DFT results

K2Cr2MnO7 in #4; PBE+U; largest atomic spin magnetic moment: 4.530 μB
SnSeTe in #156, fixed PtSeTe cell; r2SCAN+rVV10; incompressibility: 133 GPa